Simulation summary

atomic F adsorbed on Ir(211); rev-vdW-DF2; shortest bond from adsorbate F to surface Ir: 2.14 Å